DFT (PBE) run on TiSi₃C₄ [#25], neutral vacancy on the silicon sublattice (V_{Si}) (site 2 of 2), periodic cell with 32 atoms finished: net magnetic moment of the simulation cell (spin only) = 2 Bohr magnetons, maximum local spin moment = 0.759 Bohr magnetons